Simulation summary

DFT (r2SCAN) gives an O atom (bonded to 1 In, 1 Ga and 1 Zn; to 1 In, 1 Ga and 2 Zn without the defect; 3.54 Å from the defect) at interstitial H (charge -1; as a hydroxyl; nearest metals Ga at 2.3 Å, Ga at 2.4 Å, Ga at 2.7 Å, Zn at 2.7 Å and Zn at 2.7 Å) in glassy InGaZnO4 (remark: such values missed their lab check; a learned potential made the glass; the structure isn't a minimum in HSE06; it may ionize in a larger cell; metals trap two of the electrons, and in HSE06 such forms are almost never as stable as charge +1; includes a lasting rearrangement of the glass; the sign means little, as η is near 1) a C_Q(¹⁷O) of 4.51 MHz and a quadrupole asymmetry parameter η of 0.92.

harmonic transition-state theory on rev-vdW-DF2 gives the elementary step CNH2* → NH2* + C* on the Al-terminated (110) surface of γ-phase TiAl (remark: this method missed its lab check on barriers) a log₁₀ of the forward rate constant kf (s⁻¹) at 200 °C of 6.6, a log₁₀ of the forward rate constant kf (s⁻¹) at 300 °C of 7.8, a log₁₀ of the forward rate constant kf (s⁻¹) at 400 °C of 8.6 and a log10 of the reverse rate coefficient in s⁻¹ per surface site at 300 °C, for unit coverages of the reacting species of 1.2.

r²SCAN+rVV10 gives a single Sn adatom on Si(111), with one H on each top Si atom (unreacted with the surface) (remark: this method missed its lab check) an energy released on adsorbing a free atom from vacuum (positive if exothermic) of 0.80 eV.

rev-vdW-DF2//r²SCAN+rVV10 predicts that the reaction Ru(EtCp)(NC4H4) → Ru(EtCp)* + NC4H4* (Ru(EtCp)(NC4H4) = (ethylcyclopentadienyl)(pyrrolyl)ruthenium) at a full inhibitor layer of bis(dimethylamino)dimethylsilane (bound by SiMe2(NMe2)2 → SiC6H17N2* + ½ H2; 1.9 per nm²), less one molecule per cell, on clean ruthenium (0001) surface (in-plane cell area 1.57 nm²) (remark: not checked against measurements) has an energy change of reaction from isolated reactants to adsorbed products of -2.24 eV.

scalar-relativistic r²SCAN predicts that the Mg–Nb pair (neutral atoms, isolated) (zero of energy at infinitely separated atoms, lowest electronic state obtained) (remark: not checked against measurements) has an energy relative to the separated atoms at R = 1.1 Å of 65.97 eV, an energy relative to the separated atoms at R = 1.2 Å of 44.46 eV, an energy relative to the separated atoms at R = 1.3 Å of 29.93 eV, an energy relative to the separated atoms at R = 1.4 Å of 20.44 eV, an energy relative to the separated atoms at R = 1.5 Å of 14.18 eV and an energy relative to the separated atoms at R = 1.6 Å of 9.848 eV.

r²SCAN on PBEsol geometries predicts that randomly placed Al atoms on Ru sites in Ru2Al3 (space group I4/mmm) (3.0 per 100 lattice sites, or 8% of the Ru sites) has a density of states at the Fermi level of 0.26 states/(eV atom).

DFT (PBEsol) gives the band of the Si-N stretch of NH2 bonded to Si (mixed with the motion of the slab's own bonds; 2 modes per cell) at the reacting site before the step N-H* + SiMe2(NMe2)2 → N-SiMe2(NMe2)* + HNMe2 on β-Si3N4(0001) with surface densities of 6.0 nm⁻² for NH2 and 6.0 nm⁻² for NH (1.5 nm² per periodic cell) (remark: not checked against measurements; rough, from few k-points) a total in-plane IR intensity per cell (both components added) of 200 km/mol.

r²SCAN+rVV10 predicts that Ir_6 cluster on α-cristobalite SiO2(101) functionalized with F at 4.9 per nm² (putative global minimum, unreacted with the surface) (remark: this method missed its lab check; an atom lies within the surface; includes the cost of raising sunken adatoms to the surface; rests on an intact structure that is metastable against reacting with the surface; the program warned about an electronic state) has a detachment energy of one atom to an isolated adatom of 4.27 eV.

DD-RSH-CAM predicts that a P_i center in rhombohedral indium(II) selenide (remark: a lower state may be missing; this method missed its lab check on levels) has a ZPL (h⁺ capture at q = -1) of 0.82 eV.

HSE06 on r²SCAN+rVV10 geometries predicts that a freestanding ZrO2 membrane with (100) faces and 6 cation layers, derived from the polar oIII polymorph (Pca2_1) (polar axis along c, 3 H2O adsorbed on each surface per 26 Å² cell) (remark: not checked against measurements; some molecules are loosely bound and turn easily; sensitive to the arrangement of H; the k-mesh can miss a band edge) has an electron affinity (EA) from the bulk conduction band minimum, higher-vacuum-level face of 1.84 eV and an Eea relative to the bulk conduction-band edge (face with the lower vacuum energy) of 1.80 eV.

ωB97M-V/C-PCM//B3LYP-D4 gives the wet-etch step in which aqueous HF2⁻ and NH4⁺ together break the Ge-Si bond of the SiGe model GeH2(SiH3)-SiH3 (3 more waters included explicitly, 1 mol dm⁻³ etchant with its components already associated, proceeds directly with no adduct) (remark: this method missed its lab check) a ΔG(separated reactants → reactant complex) at 25 °C of 37.1 kJ mol⁻¹, a ΔG‡ relative to separated reactants (Ge-F forming, Ge-Si breaking, H transfer, 25 °C) of 171.2 kJ mol⁻¹ and a G(product complex) − G(separated reactants) at 25 °C of 28.8 kJ mol⁻¹.

DFT (r2SCAN) predicts that a Sn_Al center in α-aluminium oxide (charge state +1) (remark: such values missed their lab check, which had only other elements) has a defect-induced change in the 2p binding energy of one aluminum atom 2.8 Å from the center of the defect (initial-state model, relative to the perfect crystal) of 0.63 eV, an initial-state chemical shift of the Al 2p binding energy with respect to the defect-free host, averaged over 3 atoms located 2.9 Å from the center of the defect of 0.51 eV and an initial-state chemical shift of the Al 2p binding energy with respect to the defect-free host, averaged over 2 atoms located 3.3 Å from the center of the defect of 0.36 eV.